Calculated properties

We ran r2SCAN+rVV10 on BaSrI4 (P212121) and found that its enthalpy of formation is -2.00 eV/atom.